{"compound": "Hf4CdGaN2", "space_group": "P-6m2", "method": "PET-OMat-S (machine-learned potential)", "remark": "without LO-TO splitting", "ω_max(Γ) [cm-1]": 530}
{"compound": "intermetallic Mo3Au2", "space_group": "I4/mmm", "system": "cell parameters taken from Nb3Au2", "method": "DFT-PBEsol", "bulk modulus B [GPa]": 126}
{"compound": "rubidium tantalum niobium oxide Rb2TaNbO6", "space_group": "Imm2", "system": "sheared by +3.38% between the [010] and [100] axes", "method": "DFT-PBEsol", "energy difference ΔE with respect to the unstrained lattice [meV per atom]": 4.861, "shear stress τ [GPa]": 3.474}
{"compound": "intermetallic Ni3CuAl2", "space_group": "P3m1", "system": "(11-20)-plane biaxial strain: +2.4%", "method": "EAM (force field)", "remark": "doubtful: it relaxed to a cell whose proportions differ from the given one's by over 8%", "energy difference ΔE with respect to the unstrained lattice [meV per atom]": 6.010, "mean in-plane stress (negative in compression) [GPa]": 3.138}